Calculated properties

Q: What does DFT-PBE give for Ba on the La site (Ba_La) (site 3 of 4) in La4Y2O9 (space group P3m1, #156) (1-in-12 replacement) (remark: doubtful: the moment doesn't fit the electron count, so bands are partly filled on this k-mesh)?
A: The total magnetic moment per cell is 0.770 Bohr magnetons and the largest on-site spin moment is 0.062 Bohr magnetons.

Q: What does DFT (LDA) give for N on the S site (N_S) (site 2 of 2) in Hg6S2Se3Te (space group P3m1, #156) (1-in-8 replacement) (remark: doubtful: the moment doesn't fit the electron count, so bands are partly filled on this k-mesh)?
A: The total magnetic moment per cell is 0.502 Bohr magnetons and the largest on-site spin moment is 0.046 Bohr magnetons.

Q: What does DFT (LDA) give for Ba substituting for K in K2CaC2O6 (space group R-3m) (1 in 8) (remark: doubtful)?
A: The total magnetic moment per cell is 0.232 Bohr magnetons and the largest on-site spin moment is 0.021 Bohr magnetons.

Q: What does DFT (LDA) give for a neutral Li monovacancy (v_Li) in Suzuki-type Li6VCl8 (30-site supercell)?
A: The total magnetic moment per cell is 5 Bohr magnetons and the largest on-site spin moment is 2.109 Bohr magnetons.

Task: estimate the DFT-PBEsol result for a neutral In monovacancy (V_In) in ordered Sc0.75In0.25N (space group I4/mmm, #139) (32-site supercell) (remark: doubtful).
Answer: total magnetic moment per cell 0.249 Bohr magnetons and largest on-site spin moment 0.034 Bohr magnetons

Task: estimate the DFT-PBEsol result for a neutral Sb monovacancy (V_Sb) in CoSbS (space group P2_13, #198) (24-site supercell) (remark: doubtful: the moment doesn't fit the electron count, so bands are partly filled on this k-mesh).
Answer: total magnetic moment per cell 0.804 Bohr magnetons and largest on-site spin moment 0.193 Bohr magnetons

Task: estimate the DFT (LDA) result for C on the N site (C_N) (next to 1 Al and 5 Ga) in ordered Ga0.75Al0.25N (space group Cmmm, #65) (6.25% C substitution) (remark: doubtful).
Answer: total magnetic moment per cell 0.167 Bohr magnetons and largest on-site spin moment 0.037 Bohr magnetons

Q: What does DFT (LDA) give for neutral As on the Ga site (As_Ga) (site 2 of 2) in ordered Ga0.5Al0.5As (space group R3m, #160) (32-site supercell)?
A: The total magnetic moment per cell is 0.000 Bohr magnetons and the largest on-site spin moment is 0.000 Bohr magnetons.

Task: estimate the DFT (LDA) result for a neutral Al vacancy (site 4 of 4) in Al4P3Sb (space group R3m) (32-atom cell).
Answer: total magnetic moment per cell 1.073 Bohr magnetons and largest on-site spin moment 0.489 Bohr magnetons

Q: What does DFT-PBE give for a neutral native B interstitial (B_i) in BN (space group Cmc2_1, #36) (biaxially strained by +1% in the (11-20) plane, cell of 32 atoms)?
A: The total magnetic moment per cell is 1 Bohr magnetons and the largest on-site spin moment is 0.923 Bohr magnetons.

Q: What does DFT-PBE give for Mg on the Sc site (Mg_Sc) (site 3 of 3) in ordered Sc0.5Al0.5N (space group Cm, #8) (1-in-6 replacement)?
A: The total magnetic moment per cell is 0.998 Bohr magnetons and the largest on-site spin moment is 0.261 Bohr magnetons.

Q: What does DFT-PBE give for Nb on the Ti site (Nb_Ti) (6-fold site) in ordered Hf0.5Ti0.5O2 (space group Cm, #8) (1-in-8 replacement)?
A: The total magnetic moment per cell is 1 Bohr magnetons and the largest on-site spin moment is 0.137 Bohr magnetons.

Task: estimate the DFT-PBEsol result for a neutral Sc interstitial in Sc2InAlO6 (space group R3) (40-atom cell) (remark: doubtful).
Answer: total magnetic moment per cell 0.101 Bohr magnetons and largest on-site spin moment 0.009 Bohr magnetons

Q: What does DFT-r2SCAN give for Y substituting for Ba in BaSrF4 (space group R-3m) (1 in 4) (remark: doubtful)?
A: The total magnetic moment per cell is 0.119 Bohr magnetons and the largest on-site spin moment is 0.003 Bohr magnetons.

Task: estimate the DFT-PBE result for a neutral native In interstitial (In_i) in InAlO3 (space group R3m, #160) (35-site supercell) (remark: doubtful: the moment doesn't fit the electron count, so bands are partly filled on this k-mesh).
Answer: total magnetic moment per cell 0.855 Bohr magnetons and largest on-site spin moment 0.051 Bohr magnetons

Task: estimate the WC result for Pb substituting for Al (6-fold site) in Al2O3 (space group R3m) (1 in 14).
Answer: total magnetic moment per cell 0.926 Bohr magnetons and largest on-site spin moment 0.242 Bohr magnetons

Q: What does DFT-PBEsol give for Ag substituting for Si (site 4 of 4) in SiO2 (space group P1) (1 in 8)?
A: The total magnetic moment per cell is 1 Bohr magnetons and the largest on-site spin moment is 0.214 Bohr magnetons.

Task: estimate the DFT-PBEsol result for Ir substituting for Pt in half-Heusler TiPtGe (space group F-43m) (1 in 8) (remark: doubtful).
Answer: total magnetic moment per cell 0.000 Bohr magnetons and largest on-site spin moment 0.000 Bohr magnetons

Q: What does DFT-PBEsol give for Si on the N site (Si_N) (site 2 of 6) in ordered In0.5Al0.5N (space group P3m1, #156) (1-in-18 replacement) (remark: doubtful: the moment doesn't fit the electron count, so bands are partly filled on this k-mesh)?
A: The total magnetic moment per cell is 1.123 Bohr magnetons and the largest on-site spin moment is 0.207 Bohr magnetons.

Q: What does DFT-PBEsol give for a neutral O monovacancy (V_O) (site 1 of 6) in Ba3HfTi2O9 (space group Cm, #8) (30-site supercell) (remark: doubtful: the moment doesn't fit the electron count, so bands are partly filled on this k-mesh)?
A: The total magnetic moment per cell is 0.783 Bohr magnetons and the largest on-site spin moment is 0.116 Bohr magnetons.

Q: What does PBE+D3(BJ) give for Bi substituting for Ti in TiSnF8 (space group Cmmm) (1 in 4)?
A: The total magnetic moment per cell is 1 Bohr magnetons and the largest on-site spin moment is 0.213 Bohr magnetons.

Q: What does DFT-r2SCAN give for In substituting for Si in Ge3SiO8 (space group P2/m) (1 in 4) (remark: doubtful)?
A: The total magnetic moment per cell is 0.364 Bohr magnetons and the largest on-site spin moment is 0.038 Bohr magnetons.

Task: estimate the DFT-PBEsol result for Zr on the vanadium site (Zr_V) in Mn2V2O7 (space group C2/m, #12) (1-in-6 replacement).
Answer: total magnetic moment per cell 29 Bohr magnetons and largest on-site spin moment 3.610 Bohr magnetons

Task: estimate the rSCAN result for a neutral Ga vacancy in MgScGaO4 (space group Imma) (28-atom cell).
Answer: total magnetic moment per cell 3 Bohr magnetons and largest on-site spin moment 0.431 Bohr magnetons